Calculated properties

* a-InGaZnO4 at a low density of 5.24 g/cm³, O atom (bonded to 1 In and 2 Ga; 2.78 Å from the defect) at an O vacancy holding two H (charge 0; as two H on metals; the missing O was bonded to 2 Ga and 1 Zn; nearest metals Ga at 1.7 Å, Ga at 1.9 Å, Zn at 3.4 Å, In at 3.9 Å and Ga at 4.1 Å): HSE06 on r2SCAN geometries (remark: such values missed their lab check; a learned potential made the glass) ¹⁷O C_Q 5.78 MHz